Sc3Ag2Si4 (scandium silver silicide) (C2/m)
functional: PBEsol
volume per atom: 17.1 Å^3/atom